Computed values

Q: What does DD-PBE0 on HSE06 geometries give for a vacancy of O in monoclinic ZrO2 in P21/c (charge -1, spin 1/2, on the O site with 4 Zr at a mean 2.21 Å, about C1 symmetry, nucleus: Zr with 7 O at 2.05 to 2.29 Å, 5.81 Å from the atom with the most spin) (remark: hardly checked against measurements for such a metal; much of the isotropic part may be the PAW potential's error; the isotropic part is numerically unsure by about 3 MHz; the orbital term is left out, and may be large; the isotropic part lacks core polarization)?
A: The isotropic ⁹¹Zr hyperfine coupling a is -9.98 MHz.

Task: estimate the HSE result for the F_O defect in ordered Hf0.5Zr0.5O2 in Pc, No. 7 (polar orthorhombic phase, Hf and Zr in alternate (001) planes, charge 0, spin 1/2, on the O site with 1 Hf and 2 Zr at a mean 2.11 Å, about C1 symmetry, nucleus: Zr with 7 O at 2.07 to 2.22 Å, 3.33 Å from the atom with the most spin) (remark: hardly checked against measurements for such a metal; much of the isotropic part may be the PAW potential's error; the isotropic part is numerically unsure by about 3 MHz; the orbital term is left out, and may be large; the isotropic part lacks core polarization).
Answer: isotropic ⁹¹Zr hyperfine coupling a 19.0 MHz

Task: estimate the HSE result for the V_Zr defect in zircon (ZrSiO4) (charge -3, spin 1/2, about Cs symmetry, nucleus: Zr with 8 O at 2.10 to 2.31 Å, 4.22 Å from the atom with the most spin) (remark: this charge is never the stable one; the state is in doubt; the isotropic part is numerically unsure by about 3 MHz; the isotropic part lacks core polarization).
Answer: isotropic ⁹¹Zr hyperfine coupling a 0.91 MHz

Q: What does HSE give for the Zr_i defect in diamond cubic Si (charge +1, spin 3/2, about Td symmetry, nucleus: Zr with 10 Si at 2.52 to 2.81 Å, part of the defect and with the most spin) (remark: hardly checked against measurements for such a metal; much of the isotropic part may be the PAW potential's error; the isotropic part is numerically unsure by about 3 MHz; the orbital term is left out, and may be large; the isotropic part lacks core polarization)?
A: The isotropic ⁹¹Zr hyperfine coupling a is 26.1 MHz.

Q: What does DD-PBE0 on HSE06 geometries give for the Zr_Si-V_Si associate in α-quartz SiO2 (charge -1, spin 1/2, about C1 symmetry, nucleus: Zr with 6 O at 1.96 to 2.42 Å, part of the defect, 2.42 Å from the atom with the most spin) (remark: the isotropic part is numerically unsure by about 3 MHz; the isotropic part lacks core polarization)?
A: The isotropic ⁹¹Zr hyperfine coupling a is 4.22 MHz.